r2SCAN meta-GGA predicts that Ta4SiB (space group P4/mcc) has an imaginary part of the dielectric constant due to interband transitions at 0.5 eV of 43, an imaginary part of the dielectric constant due to interband transitions at 0.75 eV of 38, an imaginary part of the dielectric constant due to interband transitions at 1 eV of 31, an imaginary part of the dielectric constant due to interband transitions at 1.25 eV of 27, an imaginary part of the dielectric constant due to interband transitions at 1.5 eV of 26 and an imaginary part of the dielectric constant due to interband transitions at 2 eV of 24.
r2SCAN meta-GGA predicts that Sr3Au4Si4 (space group #71) has a single-crystal elastic constant C44 of 38.3 GPa, a single-crystal elastic constant C55 of 40.4 GPa and a single-crystal elastic constant C66 of 30.5 GPa.
r2SCAN+rVV10 shifted to the HSE06 gap predicts that TlPb2YBr8 (space group #10) has a long-wavelength index of refraction of 2.06, an ε_∞ of 4.25, an optical constant n at 589 nm of 2.15, a static electronic birefringence of 0.053, a 589 nm birefringence of 0.055 and an Abbe coefficient of 16.
r2SCAN+rVV10 gives C15H12N2O4S (space group #2) a V_zz at the S nucleus of 17.5 ×10²¹ V/m², an EFG asymmetry parameter η at the S site of 0.81, a S quadrupolar coupling constant C_Q (absolute value) of 29.4 MHz and a maximum sulfur nuclear quadrupole resonance (NQR) frequency of 16.2 MHz.
r2SCAN+rVV10 gives Tl3Nd2ErSe6 (space group #12) a cell volume per atom of 29.6 Å3/atom.
r2SCAN with spin–orbit coupling gives LiBiBr4 (space group #12) a band gap E_g including spin-orbit coupling (r2SCAN) of 1.90 eV.
HSE06 hybrid DFT gives ScIBr (space group #11) a largest magnitude of the magnetisation integrated over one Sc-centred atomic sphere of 0.56 μB.
r2SCAN meta-GGA predicts that Ti8PtAu3 (space group #123) has an imaginary part of the dielectric constant due to interband transitions at 0.5 eV of 48, an imaginary part of the dielectric constant due to interband transitions at 0.75 eV of 39, an imaginary part of the dielectric constant due to interband transitions at 1 eV of 33, an imaginary part of the dielectric constant due to interband transitions at 1.25 eV of 33, an imaginary part of the dielectric constant due to interband transitions at 1.5 eV of 37 and an imaginary part of the dielectric constant due to interband transitions at 2 eV of 25.